First-principles data

Calculations on CrBr<sub>2</sub> (C2/m) with r2SCAN+U+rVV10 yield a maximum phonon wavenumber of 288 1/cm, an average phonon wavenumber of 134 1/cm, a T<sub>D</sub> derived from the average phonon frequency of 256 K, a max. phononic bandgap width of 67 1/cm, an energy of zero-point lattice vibrations of 24.8 meV per atom and a specific heat capacity at constant volume c<sub>V</sub> (T = 298 K) of 0.338 J g⁻¹ K⁻¹. With r2SCAN+rVV10, we obtain for Al<sub>2</sub>BiSb (I-42d) a maximum phonon wavenumber of 337 1/cm, an average phonon wavenumber of 185 1/cm, a T<sub>D</sub> derived from the average phonon frequency of 355 K, a max. phononic bandgap width of 129 1/cm, an energy of zero-point lattice vibrations of 34.4 meV per atom and a specific heat capacity at constant volume c<sub>V</sub> (T = 298 K) of 0.238 J g⁻¹ K⁻¹. With DFT (r2SCAN), we obtain for Dy<sub>3</sub>S<sub>2</sub>Cl<sub>5</sub> (Pnma) a maximum phonon wavenumber of 342 1/cm, a frequency of the uppermost LO branch as q → 0 of 342 1/cm, an average phonon wavenumber of 166 1/cm, a T<sub>D</sub> derived from the average phonon frequency of 318 K, a max. phononic bandgap width of 0 1/cm and an energy of zero-point lattice vibrations of 30.8 meV per atom. With DFT (r2SCAN), we obtain for CrSiAsO (Pmc2<sub>1</sub>) (remark: may be too low, without LO-TO splitting) a maximum phonon wavenumber of 895 1/cm. Calculations on CuIn3Sb2Te2 (P-4m2) with r2SCAN+rVV10 (remark: may be too low, without LO-TO splitting) yield a maximum phonon wavenumber of 194 1/cm. Calculations on TiSe<sub>3</sub> (P2<sub>1</sub>/m) with r2SCAN+rVV10 (remark: may be too low, without LO-TO splitting) yield a maximum phonon wavenumber of 344 1/cm. Calculations on CdZnSe2 (Cm) with r2SCAN+rVV10 yield a maximum phonon wavenumber of 239 1/cm, a frequency of the uppermost LO branch as q → 0 of 239 1/cm, an average phonon wavenumber of 139 1/cm, a T<sub>D</sub> derived from the average phonon frequency of 267 K, a max. phononic bandgap width of 0 1/cm and an energy of zero-point lattice vibrations of 25.8 meV per atom. With DFT (r2SCAN), we obtain for Dy<sub>3</sub>WO<sub>6</sub>(BO<sub>3</sub>) (P6<sub>3</sub>) a maximum phonon wavenumber of 1384 1/cm, a frequency of the uppermost LO branch as q → 0 of 1384 1/cm, an average phonon wavenumber of 412 1/cm, a T<sub>D</sub> derived from the average phonon frequency of 790 K, a max. phononic bandgap width of 325 1/cm and an energy of zero-point lattice vibrations of 76.6 meV per atom. With DFT (r2SCAN), we obtain for Ga<sub>2</sub>Al<sub>2</sub>GeO<sub>8</sub> (C2/m) a maximum phonon wavenumber of 852 1/cm, a frequency of the uppermost LO branch as q → 0 of 851 1/cm, an average phonon wavenumber of 447 1/cm, a T<sub>D</sub> derived from the average phonon frequency of 858 K, a max. phononic bandgap width of 0 1/cm and an energy of zero-point lattice vibrations of 83.1 meV per atom. With DFT (r2SCAN), we obtain for SrMnOSe (P2<sub>1</sub>/m) a maximum phonon wavenumber of 629 1/cm, a frequency of the uppermost LO branch as q → 0 of 629 1/cm, an average phonon wavenumber of 205 1/cm, a T<sub>D</sub> derived from the average phonon frequency of 393 K, a max. phononic bandgap width of 160 1/cm and an energy of zero-point lattice vibrations of 38.1 meV per atom. With DFT (r2SCAN), we obtain for ZnGaAlSe4 (I-4) a maximum phonon wavenumber of 386 1/cm, a frequency of the uppermost LO branch as q → 0 of 386 1/cm, an average phonon wavenumber of 178 1/cm, a T<sub>D</sub> derived from the average phonon frequency of 341 K, a max. phononic bandgap width of 86 1/cm and an energy of zero-point lattice vibrations of 33.1 meV per atom. With r2SCAN+U, we obtain for CsMnF<sub>4</sub> (P4/n) a maximum phonon wavenumber of 687 1/cm, a frequency of the uppermost LO branch as q → 0 of 678 1/cm, an average phonon wavenumber of 240 1/cm, a T<sub>D</sub> derived from the average phonon frequency of 460 K, a max. phononic bandgap width of 48 1/cm and an energy of zero-point lattice vibrations of 44.6 meV per atom.